Formula, Space group, Theory, Single-crystal elastic constant C44 [GPa], Polycrystalline Poisson's ratio ν (Hill average), Polycrystalline longitudinal sound velocity [km/s], Polycrystalline shear wave velocity [km/s], Debye temperature (elastic) [K]
BaLaAl₂Ge₂, P3̄m1, PET-OMat-S (machine-learned potential), 44.93, 0.200, 4.650, 2.847, 315.1